{"formula": "bromine trifluoride", "sg": "No. 36", "xc": "vdW-DF-C09", "remark": "doubtful: it relaxed to a cell whose proportions differ from the given one's by over 8%", "direction-averaged hole mass m_h (harmonic mean) [m_0]": 1.643}